Q: What does rVV10 give for C14H20MnN2S10 (P-1) (remark: doubtful)?
A: The me* is 3.44 m_0.

Q: What does r²SCAN give for ScO2 (C2/m, no. 12)?
A: The me* is 1.55 m_0.

Q: What does PBEsol give for ZnFr4P2 (R-3m, no. 166)?
A: The me* is 0.21 m_0.

Task: estimate the PBEsol result for CaCu2SiSe3Te (Amm2) (Cm order with 41% unlike pairs).
Answer: me* 0.16 m_0

Task: estimate the MS2 result for PbIn2CaCl6 (R3, no. 146).
Answer: me* 1.37 m_0

Task: estimate the r²SCAN result for AlInTe2 (Cm, no. 8).
Answer: me* 0.31 m_0

Task: estimate the r²SCAN result for Al2Ga4P3As3 (Pm, no. 6) (+2.4% [100] uniaxial strain).
Answer: me* 0.21 m_0

Q: What does HSE06 give for 3R-AlCuO2 (+1% [0001] uniaxial strain)?
A: The me* is 0.66 m_0.

Task: estimate the GFN1-xTB (tight binding) result for Ti3SnO8 (P2) (+1.5% uniaxial strain along [100]).
Answer: me* 2.62 m_0

Task: estimate the r²SCAN result for BiSO (I4/mmm, no. 139).
Answer: me* 0.34 m_0

Task: estimate the PBEsol result for TaBiO4 (Cmc21, no. 36).
Answer: me* 0.71 m_0

Task: estimate the SCAN+rVV10 result for InBiS3 (R3m, no. 160) (cell parameters taken from BiInSe3).
Answer: me* 0.28 m_0

Task: estimate the HSE06 result for Al2CaTe4 (I422, no. 97) (+1% biaxial strain parallel to (110)).
Answer: me* 0.28 m_0

Task: estimate the LDA result for LiS (P63/mmc, no. 194).
Answer: me* 0.48 m_0

Task: estimate the HSE06 result for MgCaSi2P4 (I-4, no. 82).
Answer: me* 0.37 m_0

Task: estimate the r²SCAN result for Sn2Ca4S3O5 (Pm, no. 6) (+1% biaxial strain parallel to (001)).
Answer: me* 0.35 m_0

Task: estimate the PBEsol+D3(BJ) result for GaB2P3 (Imm2, no. 44).
Answer: me* 0.32 m_0

Q: What does HSE06 give for ScKTe2 (P63/mmc, no. 194)?
A: The me* is 0.59 m_0.

Task: estimate the HSE06+D3 result for C5H4O3 (P21/c, no. 14) (remark: doubtful).
Answer: me* 3.84 m_0

Task: estimate the rVV10 result for C8H16N2O8S2 (P-1, no. 2) (remark: doubtful).
Answer: me* 3.70 m_0

Task: estimate the rVV10 result for BiInSe2 (R3m, no. 160) (+0.5% [1-100] uniaxial strain).
Answer: me* 0.13 m_0

Task: estimate the HSE06+D3 result for Ta2Se5 (Pmmn, no. 59) (-3% biaxial strain parallel to (001)).
Answer: me* 0.35 m_0

Task: estimate the SCAN+rVV10 result for Bi3AsTe6 (R3m, no. 160) (remark: doubtful: the gap is so narrow that the bands may be inverted).
Answer: me* 0.10 m_0

Task: estimate the HLE17 result for SnZrMg2O6 (R3, no. 146).
Answer: me* 1.25 m_0